Calculated properties

Within DFT (r2SCAN), Mg2HfZr3N6 [P-1] is found to have a V/N of 11.5 Å³/atom.